At the DFT-r2SCAN level, Mg4AuIn3 (space group P4/mmm) shows a mean Bader charge (Mg) of 1.49 e, a mean Bader charge (Au) of -2.03 e and a mean Bader charge (In) of -1.31 e. At the DFT-r2SCAN level, MgWNi14 (space group P4/mmm) shows a mean Bader basin volume (Mg) of 4.7 Å³, a mean Bader basin volume (W) of 13.5 Å³ and a mean Bader basin volume (Ni) of 11.3 Å³. According to DFT-r2SCAN, Ta6NiRh5 (space group Immm) has a states at the Fermi level of 0.72 per eV per atom. According to DFT-r2SCAN, ScTaNi2Sn2 (space group Pmn2_1) has a mean Bader basin volume (Sc) of 11.3 Å³, a mean Bader basin volume (Ta) of 16.4 Å³, a mean Bader basin volume (Ni) of 16.9 Å³ and a mean Bader basin volume (Sn) of 23.8 Å³. According to DFT-r2SCAN, Ba2Gd2O5 (space group P4mm) has an electrons per atom (filled shells, Ba 5p) of 5.9, a band centre from the valence band top (filled shells, Ba 5p) of -11.42 eV, an electrons per atom (filled shells, Gd 5d) of 1.4, a band centre from the valence band top (filled shells, Gd 5d) of -2.16 eV, an electrons per atom (filled shells, Gd 4f) of 7.1 and a band centre from the valence band top (filled shells, Gd 4f) of -2.18 eV. At the DFT-r2SCAN level, Y2RhAl3 (space group R-3m) shows an interband ε2 (3 eV) of 11 and an interband ε2 (5 eV) of 9.7. At the r2SCAN shifted to the HSE06 gap level, Mg2NbPd3Sb3 (space group Cc) shows a refractive index at 589 nm (along b) of 4.47, a refractive index at 589 nm (perpendicular to the ab plane) of 4.45 and a refractive index at 589 nm (along a) of 4.40. At the DFT-r2SCAN level, BaMg3Al (space group P21/m) shows a resistivity times mean free path along worst axis of 51.0 ×10⁻¹⁶ Ω m². At the r2SCAN+U+rVV10 shifted to the HSE06 gap level, RbTiSn2Cl8 (space group P-1) shows an onset of direct absorption at 1 per μm of 3.73 eV, a calculated onset above band gap of 0.98 eV, an onset of direct absorption at 10 per μm of 4.46 eV, a direct absorption at 589 nm of 0.00 per μm and an efficiency of an ideal solar cell 0.5 μm thick by direct absorption of 1.6 %. According to r2SCAN+rVV10, BaLaS2 (space group P6_3/mmc) has a wavelength (dip in reflectance) of 670 nm and a reflectance (dip in reflectance) of 7 %. At the DFT-r2SCAN level, V4Mo3Ru (space group Pmmm) shows an interband ε2 (3 eV) of 26 and an interband ε2 (5 eV) of 14. At the r2SCAN+U level, ScWMoO6 (space group P-31c) shows an electrons per atom (filled shells, O 2p) of 4.9 and a band centre from the valence band top (filled shells, O 2p) of -3.64 eV.